Crystal & System & Method & Remark & Core-level Hf 4f7/2 binding energy (from the vacuum level of the adsorbate-free surface, calibrated to one measured line) [eV] \\
\hline
aminated (001)-oriented monoclinic HfO$_{2}$ with surface densities of 3.8 nm⁻² for bridging NH$_{2}$ and 3.8 nm⁻² for bridging OH & surface Hf atom (bonded to 5 O and N, and to F of the adsorbate; 1.3 Å below the adsorbate-free surface's top heavy atom) beside reacted NF3 (split into F2N (on N) and F (on Hf)), coverage 0.95 × 10¹⁴ cm⁻² & HSE06 ΔSCF on r2SCAN+rVV10 geometries & its lab check passed, but had no case like this; the surface is metastable, as it has a lower form; its calibration, in a metal, may not carry over; other products may be lower; less sure for a transition metal in a compound & 20.90 \\